First-principles data

Ge2Si3 [P-1], Al substituting for Si (next to 3 Ge and 1 Si), 1 in 18
functional: DFT (r2SCAN)
remark: doubtful: it includes the strain energy of another functional's geometry
substitution energy: 0.43 eV

BiSbSeTe$_2$, 2D slab
functional: DFT-LDA
remark: doubtful
electron affinity: 4.45 eV